Calculated properties

harmonic transition-state theory on optB88-vdW//rev-vdW-DF2 gives the reaction Rh(acac)* → Rh* + acac* on Si-terminated MnP-type RhSi(011) (axes b < a < c) (acac: acetylacetonate) (remark: the same calculation in rev-vdW-DF2 missed its lab check on barriers; the saddle is mainly another motion than the bond's breaking) a decadic logarithm of the forward rate coefficient in s⁻¹ at 200 °C of 1.4, a decadic logarithm of the forward rate coefficient in s⁻¹ at 300 °C of 3.5, a decadic logarithm of the forward rate coefficient in s⁻¹ at 400 °C of 5.0 and a log10(k_rev/s⁻¹) at 300 °C, per site at unit coverages of 11.8. harmonic transition-state theory on optB88-vdW//rev-vdW-DF2 gives the elementary step Al(CH₃CH(CH₂)CH₃)F* → CH₃CH(CH₂)CH₃* + AlF* over IrAl(110) (Al/Ir-terminated) (remark: the same calculation in rev-vdW-DF2 missed its lab check on barriers) a decadic logarithm of the forward rate coefficient in s⁻¹ at 200 °C of 4.7, a decadic logarithm of the forward rate coefficient in s⁻¹ at 300 °C of 6.0, a decadic logarithm of the forward rate coefficient in s⁻¹ at 400 °C of 6.9 and a log10(k_rev/s⁻¹) at 300 °C, per site at unit coverages of 6.3.